crystal; symmetry; system; method; result
LiNa2O4P; Pna2_1; -; r²SCAN; high-frequency dielectric constant ε_∞ (r2SCAN) 2.27
CsInI3; Pm-3m; -; r²SCAN+rVV10; "density 4.74 g/cm3; decomposition energy ΔE_d (compound minus competing phases) 21 meV/atom; cohesion energy 2.64 eV atom⁻¹; D(E_F) 0.22 per eV per atom"
Co2GeTi; Fm-3m; transition: Curie; PBE disordered spins, mean field; mean-field Curie temperature from disordered local moments 453 K
Rb2TeO4; I-4; -; r²SCAN; "density 3.36 g/cm3; decomposition energy ΔE_d (compound minus competing phases) 104 meV/atom; cohesion energy 3.57 eV atom⁻¹"
potassium hexafluorotantalate(V); P-31c; -; r²SCAN; "density 3.29 g/cm3; decomposition energy ΔE_d (compound minus competing phases) 14 meV/atom; cohesion energy 5.26 eV atom⁻¹"
Ag2AlLu2; P4/mbm; -; r²SCAN; V/N 21.6 A^3/atom
HfLu2O5; C2/c; -; r²SCAN; "density 9.32 g/cm3; decomposition energy ΔE_d (compound minus competing phases) 58 meV/atom; cohesion energy 7.45 eV atom⁻¹"
barium hexafluorophosphate; P-3m1; -; r²SCAN+rVV10; "density 3.58 g/cm3; decomposition energy ΔE_d (compound minus competing phases) 11 meV/atom; cohesion energy 4.50 eV atom⁻¹"
CoDy2O6Tc; P2_1/m; -; r²SCAN; V/N 11.5 A^3/atom
Mn2GeO6; P42/mnm; -; r²SCAN; calculated direct gap E_g^dir 1.10 eV
CsPd2AuSe4; Cmmm; -; HSE; calculated energy band gap 1.11 eV
defect chalcopyrite CdGa2Te4; I-4; -; HSE; calculated energy band gap 2.01 eV
CdCl4Mn; Fdd2; -; r²SCAN+U+rVV10; "density 3.68 g/cm3; decomposition energy ΔE_d (compound minus competing phases) 17 meV/atom"
MnNbO4; P-42_1m; -; r²SCAN; calculated direct gap E_g^dir 1.16 eV
germanium(II) fluoride; P2_12_12_1; compare: mixture; LDA against the same mixture; LDA energy relative to the mixture of competing phases -2 meV/atom
Rb5Sc3Mo2Se10; C2/m; -; HSE; calculated direct gap E_g^dir 2.04 eV